First-principles data

Compound; Space group; Method; Second-order elastic constant C44 [GPa]; Poisson's ratio (Voigt–Reuss–Hill average); Longitudinal wave velocity of the polycrystalline aggregate [km/s]; S-wave velocity of the polycrystalline material [km/s]; Debye temperature (elastic) [K]
PbSnSTe; R3m; DFT-PBEsol; 49.16; 0.262; 3.588; 2.039; 222.1
HgSnN2; P3m1; PET-OMat-S (machine-learned potential); 29.99; 0.344; 4.099; 2.000; 260.3
CoNi2Cu2; I4/mmm; MACE-MPA-0 (machine-learned potential); 114.9; 0.298; 5.847; 3.138; 463.4
NbSiC2; R3m; SevenNet-l3i5 (machine-learned potential); 40.62; 0.342; 7.579; 3.713; 536.4